Calculated properties

Zr3Fe2Au, (101) film, about 9 Å thick (on the ordered crystal's own axes), with Mn for the outermost Fe by DFT-r2SCAN -> magnetic moment 0.50 Bohr magnetons per atom
monoclinic SiGeBi6O14 in C2, monoclinic by DFT-HSE06 -> theoretical band gap 0.00 eV
cubic Bi2Pd in Fm-3m, cubic, neutral Pd-site vacancy, 24-atom cell by MS-B86bl -> density of states within about 0.4 eV of the Fermi energy 0.405 states/eV per atom
monoclinic Fr5Br2I3 in C2/m, monoclinic by DFT-PBEsol -> mean atomic volume 54.8 Å^3/atom
CaPtAl in P4/nmm by DFT-PBEsol -> incompressibility 74 GPa
HfPtSi2 in Pmn21 by DFT-PBEsol -> E_f -0.71 eV/atom
monoclinic SrY2Te4 in P2/m, monoclinic, neutral Sr-site vacancy, 28-atom cell, from the pure elements by MACE-MPA-0+D3(BJ) (machine-learned potential) -> ΔEf 4.31 eV
monoclinic CoPtGe2 in P2_1/m, monoclinic, substitutional Fe impurity at the Co site, 1 in 8 by vdW-DF2 -> density of states within about 0.4 eV of the Fermi energy 0.371 states/eV per atom
tetragonal Ru4Pt3 in I4/mmm, tetragonal by HISS -> density of states within about 0.4 eV of the Fermi energy 0.640 states/eV per atom
rhombohedral Ni3Cu3S8 in R-3m, rhombohedral, neutral Cu antisite on the Ni site, 28-atom cell, from the pure elements by PET-OMat-S (machine-learned potential) -> ΔEf 1.00 eV
cubic VCrFeGa in F-43m, cubic, substitutional In impurity at the Ga site, 1 in 8 by PBEsol+DMFT -> largest local d moment surviving at long times in the paramagnet 1.721 Bohr magnetons, largest instantaneous d-electron local moment 2.558 Bohr magnetons
monoclinic Ag7Cu2In3 in Pm, monoclinic by DFT (LDA) -> density of states within about 0.4 eV of the Fermi energy 0.293 states/eV per atom
monoclinic Fe10SnSi in C2/m, monoclinic by MACE-MPA-0 (machine-learned potential) -> shear sound speed (polycrystalline) 3.090 km/s, Debye temperature from elastic constants 445.5 K
orthorhombic Ti6MoCo5 in Immm, orthorhombic, (001) surface, 6.3 Å film by MACE-MPA-0 (machine-learned potential) -> surface energy per unit area 2.08 J m⁻²
trigonal Sn2Ge2S3Se5 in P3m1, trigonal, neutral Ge-site vacancy (next to 6 Se), 36-atom cell, from the pure elements by rVV10 -> ΔEf 1.46 eV
tetragonal U2O2Te in I4/mmm, tetragonal, (101) surface, 3.7 Å film by DFT-r2SCAN -> CBM depth below vacuum 2.15 eV